Calculated properties

Crystal	Case	Theory	Remark	Gibbs free energy barrier at 80 °C (largest rise from the reactants or any preceding minimum) [kJ mol⁻¹]	Common logarithm of the transition-state theory (TST) rate per bond per second in 1 molar etchant at 80 °C
oxidation of the Si–Ge bond in the SiGe cluster model SiH2(GeH3)-GeH3 by HO2⁻ in water	multistep oxidation pathway, [etchant] = 1 M, without additional explicit water	ωB97M-V/SMD//B3LYP-D4	this method missed its lab check; the change with temperature is unreliable; another path, with a much lower barrier, may be taken instead; with so few waters the barrier may be far off; ωB97M-V's barriers for Ge and SiGe are far above those from measured etch rates	34.8	7.7